Computed values

Formula; Symmetry; System; Functional; Remark; Result
m-zirconium dioxide; -; chlorine–fluorine complex (Cl_{O}–Fᵢ), charge +1, spin 1/2, on the O site with 3 Zr at a mean 2.09 Å, about C1 symmetry, nucleus: O with 3 Zr at 2.05 to 2.16 Å, 4.6 Å from the atom with the most spin; r²SCAN on HSE06 geometries; "this charge is never the stable one; in a test radical the isotropic part was over 25% off the all-electron value"; "¹⁷O A_iso -9.58 MHz; anisotropic part b of the ¹⁷O hyperfine interaction (A∥ = a_iso + 2b) -8.36 MHz"
corundum (aluminum oxide); -; carbon–magnesium complex (C_{Al}–Mg_{Al}), charge +3, spin 3/2, about C1 symmetry, nucleus: O with 4 Al at 1.88 to 2.07 Å, 4.59 Å from the atom with the most spin; PBEsol on HSE06 geometries; the ground state is unsure; "¹⁷O A_iso -7.14 MHz; anisotropic part b of the ¹⁷O hyperfine interaction (A∥ = a_iso + 2b) -13.5 MHz; C_Q(¹⁷O) -2.44 MHz; Voronoi spin population of the atom 0.251 electrons"
HfO2; Pca21; C on O's site next to F on O's site, charge +2, spin 1/2, on the O site with 3 Hf at a mean 2.10 Å and the O site with 3 Hf at a mean 2.10 Å, about C1 symmetry, nucleus: O with 1 C at 1.43 Å and 2 Hf at 2.06 to 2.19 Å, 1.43 Å from the atom with the most spin; DD-PBE0 on HSE06 geometries; the electron may be partly the host's own; "¹⁷O A_iso -15.8 MHz; anisotropic part b of the ¹⁷O hyperfine interaction (A∥ = a_iso + 2b) -23.2 MHz; C_Q(¹⁷O) -6.84 MHz; Voronoi spin population of the atom 0.133 electrons"
low quartz (silicon dioxide); -; hafnium–oxygen complex (Hf_{Si}–Oᵢ), charge +2, spin 1, about C1 symmetry, nucleus: O with 1 Si at 1.62 Å and 1 Hf at 1.93 Å, 2.57 Å from the atom with the most spin; PBEsol on HSE06 geometries; -; "¹⁷O A_iso -5.54 MHz; anisotropic part b of the ¹⁷O hyperfine interaction (A∥ = a_iso + 2b) -4.36 MHz; C_Q(¹⁷O) -2.83 MHz; Voronoi spin population of the atom 0.054 electrons"
zircon-type hafnium orthosilicate; -; lanthanum–lanthanum complex (La_{Hf}–La_{Hf}), charge -1, spin 1/2, about C2h symmetry, nucleus: O with 1 Si at 1.60 Å, 1 Hf at 2.09 Å and 1 La at 2.50 Å, 2.47 Å from the atom with the most spin, mean of 2 alike; DD-PBE0 on HSE06 geometries; -; "¹⁷O A_iso -9.02 MHz; anisotropic part b of the ¹⁷O hyperfine interaction (A∥ = a_iso + 2b) -19.1 MHz; Voronoi spin population of the atom 0.109 electrons"
HZO (HfZrO₄); Pc; rhodium substitutional on hafnium (Rh_{Hf}), polar orthorhombic phase, Hf and Zr in alternate (001) planes, charge +1, spin 1, about C1 symmetry, nucleus: O with 1 Rh at 2.04 Å, 2 Zr at 2.14 to 2.27 Å and 1 Hf at 2.40 Å, 2.04 Å from the atom with the most spin; HSE06; -; "¹⁷O A_iso -8.93 MHz; anisotropic part b of the ¹⁷O hyperfine interaction (A∥ = a_iso + 2b) -7.12 MHz; C_Q(¹⁷O) -5.10 MHz; quadrupolar asymmetry parameter η_Q 0.44; Voronoi spin population of the atom 0.079 electrons; N_s↑ − N_s↓ in the atom's PAW sphere 0.003 electrons"
hexagonal germania; -; hafnium–phosphorus complex (Hf_{Ge}–P_{Ge}), charge 0, spin 1/2, about C1 symmetry, nucleus: O with 2 Ge at 1.73 to 1.79 Å, 1.79 Å from the atom with the most spin, the higher in isotropic coupling's size of 2 such; PBEsol on HSE06 geometries; this charge is never the stable one; "¹⁷O A_iso -128 MHz; anisotropic part b of the ¹⁷O hyperfine interaction (A∥ = a_iso + 2b) -10.8 MHz; C_Q(¹⁷O) -7.74 MHz; Voronoi spin population of the atom 0.081 electrons"
beta-Ga2O3; C2/m; F on O's site next to Fe on Ga's site, charge +1, spin 5/2, on the O site with 3 Ga at a mean 1.91 Å and the Ga site with 6 O at a mean 2.00 Å, about C1 symmetry, nucleus: O with 2 Ga at 1.84 to 1.85 Å and 1 Fe at 1.93 Å, 1.93 Å from the atom with the most spin; HSE06; -; "¹⁷O A_iso -15.2 MHz; anisotropic part b of the ¹⁷O hyperfine interaction (A∥ = a_iso + 2b) 1.75 MHz; C_Q(¹⁷O) 5.72 MHz; quadrupolar asymmetry parameter η_Q 0.15; Voronoi spin population of the atom 0.126 electrons; N_s↑ − N_s↓ in the atom's PAW sphere 0.009 electrons"
anatase (titania); -; manganese substitutional on titanium (Mn_{Ti}), charge +1, spin 2, about Cs symmetry, nucleus: O with 3 Ti at 1.92 to 2.00 Å, 4.27 Å from the atom with the most spin, mean of 2 alike; PBEsol on HSE06 geometries; "a lower, rearranged state exists; a state with opposed spins is lower; the ground state is unsure; not a gapped ground state in this method"; "¹⁷O A_iso -1.56 MHz; anisotropic part b of the ¹⁷O hyperfine interaction (A∥ = a_iso + 2b) -2.37 MHz; C_Q(¹⁷O) -0.99 MHz; Voronoi spin population of the atom 0.058 electrons"